{"compound": "CH4 on fluorinated rutile GeO2(110) (5.6 terminal F and 5.6 bridging F per nm²)", "system": "molecular adsorbate, areal density 0.93 nm⁻²", "method": "ωB97M-V//r2SCAN+rVV10", "remark": "not checked against measurements; depends on the slab's thickness", "energy of adsorption, negative when adsorption is favorable [eV]": -0.16}
{"compound": "SiH3Cl* on Si-terminated tetragonal MoSi2(112) with Cl* preadsorbed at 8.1 nm⁻²", "system": "cell cross-section 1.24 nm^2", "method": "optB88-vdW//rev-vdW-DF2", "remark": "the same calculation in rev-vdW-DF2 missed its lab check on clean surfaces; the surface itself rearranges; the layer has a lower arrangement that the search missed; may include a further rebuilding of the surface", "E_ad (negative = bound) [eV]": -0.45, "shift in adsorption energy vs. the clean surface (positive if weaker) [eV]": -0.05}
{"compound": "O3 adsorbed on α-quartz SiO2(10-10) with 7.6 vicinal silanols per nm²", "system": "coverage 0.76 per nm², intact", "method": "ωB97M-V//r2SCAN+rVV10", "remark": "the same calculation in r2SCAN+rVV10 missed its lab check", "energy of adsorption, negative when adsorption is favorable [eV]": -0.25}
{"compound": "Si3H8 on CoSi(100) with mixed Co/Si termination and an iPr-amd precoverage of 1.3 per nm²", "system": "1.56 nm² cell, iPr-amd: N,N'-diisopropylacetamidinate", "method": "r2SCAN+rVV10//rev-vdW-DF2", "remark": "the same calculation in rev-vdW-DF2 missed its lab check on clean surfaces; an adsorbate has partly split; an adsorbed state may be short-lived; it may split as it lands; the slab's lower magnetic state isn't used", "E_ad (negative = bound) [eV]": -3.73}
{"compound": "SiF4 on Pt(111)", "method": "rev-vdW-DF2", "remark": "this method missed its lab check", "E_ad (negative = bound) [eV]": -0.22, "formation energy taking HF(g), SiH4(g) and H2(g) as reference states [eV]": -5.37}
{"compound": "CO on H-precovered Co(0001) at one monolayer, H in fcc hollows", "system": "molecular adsorbate, areal density 1.19 nm⁻²", "method": "RPBE", "remark": "not checked against measurements", "energy of adsorption, negative when adsorption is favorable [eV]": -0.33}
{"compound": "Ru(dmpd)2 adsorbed on Ru(0001) precovered with 3.8 NH per nm²", "system": "1.59 nm² cell, dmpd: 2,4-dimethylpentadienyl", "method": "rev-vdW-DF2", "remark": "this method missed its lab check on clean surfaces", "E_ad (negative = bound) [eV]": -0.72}
{"compound": "Ru(acac)2(CO)2 adsorbed on Al-terminated RuAl(100)", "system": "acac: acetylacetonate", "method": "RPBE//rev-vdW-DF2", "remark": "the same calculation in rev-vdW-DF2 missed its lab check", "E_ad (negative = bound) [eV]": -2.20}